1. CdO(100)/Cu$_{3}$NbS$_{4}$(100): r²SCAN+rVV10 with HSE06 band edges valence band offset ΔE$_{v}$ (positive if lower in Cu$_{3}$NbS$_{4}$) -0.0240 eV, conduction band offset ΔE$_{c}$ (positive if lower in Cu$_{3}$NbS$_{4}$) -1.72 eV
2. Bi$_{2}$Se$_{3}$(0001)/BaHfN$_{2}$(001): r²SCAN+rVV10 with HSE06 band edges valence band offset ΔE$_{v}$ (positive if lower in BaHfN$_{2}$) -0.990 eV, conduction band offset ΔE$_{c}$ (positive if lower in BaHfN$_{2}$) -2.91 eV
3. P63/mmc K3Bi(0001) on Fm-3m Cs2PtCl6(111): r²SCAN+rVV10 with HSE06 band edges valence band offset ΔE$_{v}$ (positive if lower in Cs$_{2}$PtCl$_{6}$) 2.40 eV, conduction band offset ΔE$_{c}$ (positive if lower in Cs$_{2}$PtCl$_{6}$) -0.589 eV
4. HgI$_{2}$(001)/Ge(100): r²SCAN+rVV10 with HSE06 band edges valence band offset ΔE$_{v}$ (positive if lower in Ge) -1.53 eV, conduction band offset ΔE$_{c}$ (positive if lower in Ge) -0.431 eV
5. AlGaAs$_{2}$(100) [zincblende (110)]/SrCuAs(10-10): r²SCAN+rVV10 with HSE06 band edges valence band offset ΔE$_{v}$ (positive if lower in SrCuAs) -1.13 eV, conduction band offset ΔE$_{c}$ (positive if lower in SrCuAs) 0.0923 eV
6. Fm-3m CaO(100) on R-3m B6O(01-12): r²SCAN+rVV10 with HSE06 band edges valence band offset ΔE$_{v}$ (positive if lower in B$_{6}$O) -1.71 eV, conduction band offset ΔE$_{c}$ (positive if lower in B$_{6}$O) 0.794 eV
7. YCrO$_{3}$(100)/B$_{6}$P(10-11): r²SCAN+rVV10 with HSE06 band edges valence band offset ΔE$_{v}$ (positive if lower in B$_{6}$P) -1.52 eV, conduction band offset ΔE$_{c}$ (positive if lower in B$_{6}$P) -0.292 eV
8. rhombohedral GeTe(11-20)/Y$_{3}$Al$_{5}$O$_{12}$(110): r²SCAN+rVV10 with HSE06 band edges valence band offset ΔE$_{v}$ (positive if lower in Y$_{3}$Al$_{5}$O$_{12}$) 3.98 eV, conduction band offset ΔE$_{c}$ (positive if lower in Y$_{3}$Al$_{5}$O$_{12}$) -1.57 eV
9. NaCl(100)/Bi$_{2}$Te$_{3}$(0001): r²SCAN+rVV10 with HSE06 band edges valence band offset ΔE$_{v}$ (positive if lower in Bi$_{2}$Te$_{3}$) -2.18 eV, conduction band offset ΔE$_{c}$ (positive if lower in Bi$_{2}$Te$_{3}$) 4.24 eV
10. K$_{2}$Se$_{3}$(010)/BaMoO$_{4}$(112): r²SCAN+rVV10 with HSE06 band edges valence band offset ΔE$_{v}$ (positive if lower in BaMoO$_{4}$) 3.09 eV, conduction band offset ΔE$_{c}$ (positive if lower in BaMoO$_{4}$) -0.949 eV
11. R-3c Al2O3(01-12) on I-42d CuInSe2(101): r²SCAN+rVV10 with HSE06 band edges valence band offset ΔE$_{v}$ (positive if lower in CuInSe$_{2}$) -3.58 eV, conduction band offset ΔE$_{c}$ (positive if lower in CuInSe$_{2}$) 3.87 eV
12. GeSb$_{2}$Te$_{4}$(0001)/hexagonal ZnS(10-10) [4H polytype], lattice match 3: r²SCAN+rVV10 with HSE06 band edges valence band offset ΔE$_{v}$ (positive if lower in ZnS) 1.68 eV, conduction band offset ΔE$_{c}$ (positive if lower in ZnS) -1.53 eV
13. Fm-3m SrO(100) on F-43m GaAs(100): r²SCAN+rVV10 with HSE06 band edges valence band offset ΔE$_{v}$ (positive if lower in GaAs) -2.59 eV, conduction band offset ΔE$_{c}$ (positive if lower in GaAs) 0.874 eV
14. P21/c Bi2O3(11-1) on F-43m BP(110): r²SCAN+rVV10 with HSE06 band edges valence band offset ΔE$_{v}$ (positive if lower in BP) -0.805 eV, conduction band offset ΔE$_{c}$ (positive if lower in BP) 0.305 eV
15. Ba$_{2}$ZnN$_{2}$(001)/hexagonal MoTe$_{2}$(0001): r²SCAN+rVV10 with HSE06 band edges valence band offset ΔE$_{v}$ (positive if lower in MoTe$_{2}$) 0.551 eV, conduction band offset ΔE$_{c}$ (positive if lower in MoTe$_{2}$) 0.526 eV
16. Al$_{4}$CO$_{4}$(010)/InP(100): r²SCAN+rVV10 with HSE06 band edges valence band offset ΔE$_{v}$ (positive if lower in InP) -2.10 eV, conduction band offset ΔE$_{c}$ (positive if lower in InP) 1.72 eV